DFT results

compound & symmetry & system & theory & result & measured \\
\hline
VMnB2 & Cc & - & DFT (r2SCAN) & density 6.07 g/cm³; cohesive energy 5.70 eV/atom; states at Fermi level 0.379 per eV per atom & - \\
FeTiI4 & P-3m1, trigonal & - & r²SCAN+U & density 4.76 g/cm³; energy above competing phases 4 meV/atom & - \\
RbSrCd4 & Pmma, orthorhombic & - & DFT (r2SCAN) & density 5.53 g/cm³; cohesive energy 1.32 eV/atom; states at Fermi level 0.58 per eV per atom & - \\
SbTeI & P-4m2, tetragonal & - & r²SCAN+D4 & density 5.59 g/cm³; states at Fermi level 0.051 per eV per atom & SbTeI (orthorhombic): density 5.96 g/cm³ (X-ray density) \\
Rb2KMnF6 & I4/m, tetragonal & - & r²SCAN+U & density 3.64 g/cm³; energy above competing phases -16 meV/atom & - \\
Sr7La2O10 & R-3m & - & DFT (r2SCAN) & density 5.33 g/cm³; energy above competing phases 26 meV/atom; cohesive energy 5.71 eV/atom & - \\
Ca4BiBr5 & C2/m, monoclinic & - & DFT (r2SCAN) & density 3.74 g/cm³; energy above competing phases 21 meV/atom; cohesive energy 3.72 eV/atom & - \\
CsTa(PO4)2 & C2/m, monoclinic & - & DFT (r2SCAN) & density 4.11 g/cm³; energy above competing phases -26 meV/atom; cohesive energy 5.87 eV/atom & - \\
HgCl2 & Pnma, orthorhombic & - & r²SCAN+rVV10 & density 5.70 g/cm³; energy above competing phases -100 meV/atom; cohesive energy 1.97 eV/atom & density 5.42 g/cm³, cohesive energy 529 kJ/mol, or 1.828 eV per atom (enthalpy of atomisation at 298 K) \\
Na2MoCl4 & P4/mmm & - & r²SCAN+rVV10 & density 2.89 g/cm³; energy above competing phases 112 meV/atom; cohesive energy 3.56 eV/atom & - \\
TlCdI3 & Pnma & - & DFT-PBE & density 5.84 g/cm³; energy above competing phases 32 meV/atom; cohesive energy 1.95 eV/atom & - \\
La2(CN2)NI & Cmmm & - & DFT (r2SCAN) & density 5.50 g/cm³; energy above competing phases -90 meV/atom; cohesive energy 5.84 eV/atom & - \\
LuBiSe3 & P21/m & - & r²SCAN+rVV10 & density 7.24 g/cm³; energy above competing phases 32 meV/atom; cohesive energy 4.26 eV/atom & - \\
PrNiTeO6 & P21/c & - & DFT (r2SCAN) & density 6.12 g/cm³; energy above competing phases -33 meV/atom & - \\
Sc2Rh5BeB2 & P4/mbm, tetragonal & - & DFT (r2SCAN) & density 8.44 g/cm³; energy above competing phases -58 meV/atom; cohesive energy 6.03 eV/atom; states at Fermi level 0.40 per eV per atom & - \\
Ni2PdO4 & Fd-3m, cubic & - & DFT (r2SCAN) & density 6.57 g/cm³; energy above competing phases 138 meV/atom; cohesive energy 4.33 eV/atom; states at Fermi level 0.51 per eV per atom & - \\
Ag3CuF5 & P4/mbm & - & DFT (r2SCAN) & density 6.55 g/cm³; cohesive energy 3.24 eV/atom & - \\
Na3MgNbO5 & P-1, triclinic & spin-paired calculation & DFT (r2SCAN) & density 3.90 g/cm³; cohesive energy 5.07 eV/atom & - \\
TaBeB & P-6m2, hexagonal & - & DFT (r2SCAN) & density 11.26 g/cm³; cohesive energy 6.71 eV/atom; states at Fermi level 0.06 per eV per atom & - \\
Rb2O2 & Pnma, orthorhombic & - & DFT (r2SCAN) & density 4.01 g/cm³; energy above competing phases 31 meV/atom; cohesive energy 2.89 eV/atom & Rb2O2 (Immm): density 3.65 g/cm³ (273 K) \\
Cs2GeF6 & Fm-3m, cubic & - & DFT (r2SCAN) & density 4.14 g/cm³; cohesive energy 4.19 eV/atom & density 4.1 g/cm³ (I1_1) \\
Ba2PdO2Cl2 & I4/mmm, tetragonal & - & r²SCAN+rVV10 & density 5.64 g/cm³; energy above competing phases 26 meV/atom; cohesive energy 4.81 eV/atom & - \\
Fe4NiZnB4 & Pmm2, orthorhombic & - & DFT (r2SCAN) & density 7.30 g/cm³; energy above competing phases 59 meV/atom; cohesive energy 5.16 eV/atom; states at Fermi level 0.42 per eV per atom & - \\
LaPt3Ag2 & P6/mmm, hexagonal & - & DFT (r2SCAN) & density 13.40 g/cm³; cohesive energy 5.01 eV/atom; states at Fermi level 0.504 per eV per atom & - \\
LiPdVO4 & Imma, orthorhombic & - & r²SCAN+U & density 4.27 g/cm³; energy above competing phases 89 meV/atom & - \\
MgAgAs-type ScAuSn & - & - & DFT (r2SCAN) & density 8.87 g/cm³; energy above competing phases -167 meV/atom; cohesive energy 4.42 eV/atom & - \\
CsCu3Se2 & R-3m, rhombohedral & - & DFT (r2SCAN) & density 4.40 g/cm³; energy above competing phases 37 meV/atom; cohesive energy 3.42 eV/atom & - \\
CrVI6 & Fdd2, orthorhombic & - & r²SCAN+rVV10 & density 5.21 g/cm³; cohesive energy 2.85 eV/atom & - \\
LiNiCl3 & R3c, rhombohedral & - & DFT (r2SCAN) & density 3.14 g/cm³; energy above competing phases 53 meV/atom; cohesive energy 3.44 eV/atom & - \\
(Br2)(NH3)2 & C2/m & - & r²SCAN+D4 & density 2.54 g/cm³ & - \\
Li2CdSnS4 & Pc, monoclinic & - & DFT (r2SCAN) & density 3.38 g/cm³; cohesive energy 3.43 eV/atom & - \\
La2MgFeO6 & I4/m & - & DFT-PBE & density 6.44 g/cm³; energy above competing phases 6 meV/atom; cohesive energy 6.03 eV/atom; states at Fermi level 0.65 per eV per atom & - \\